{"formula": "monoclinic ZrO2", "sg": "P21/c", "case": "Te on O's site, charge -1, spin 1/2, on the O site with 3 Zr at a mean 2.09 Å, about C1 symmetry, nucleus: O with 4 Zr at 2.11 to 2.28 Å, 2.11 Å from the atom with the most spin", "xc": "HSE", "principal ¹⁷O hyperfine value (smallest in size) [MHz]": 6.90, "principal ¹⁷O hyperfine value (middle in size) [MHz]": 10.2, "principal ¹⁷O hyperfine value (largest in size) [MHz]": -11.1, "core-polarization part of the isotropic ¹⁷O hyperfine coupling [MHz]": 2.70}
{"formula": "α-aluminum(III) oxide", "case": "La-O pair (La_Al–O_i), charge +1, spin 1/2, about C1 symmetry, nucleus: O with 1 O at 1.32 Å, 2 Al at 1.89 to 2.09 Å and 1 La at 2.61 Å, 1.32 Å from the atom with the most spin", "xc": "HSE", "principal ¹⁷O hyperfine value (smallest in size) [MHz]": 29.4, "principal ¹⁷O hyperfine value (middle in size) [MHz]": 32.2, "principal ¹⁷O hyperfine value (largest in size) [MHz]": -141, "core-polarization part of the isotropic ¹⁷O hyperfine coupling [MHz]": 45.6}